Simulation summary

orthorhombic NaLiH2S2 [Pccm] by PET-OMat-S (machine-learned potential) (remark: without LO-TO splitting) → maximum zone-center phonon frequency (no LO-TO splitting) 2597 cm^-1
CuAu-ordered Ga2AsSb [P-4m2], +2.4% biaxial strain in the (001) plane, other dimensions held by MACE-MPA-0 (machine-learned potential) (remark: without LO-TO splitting) → maximum zone-center phonon frequency (no LO-TO splitting) 212 cm^-1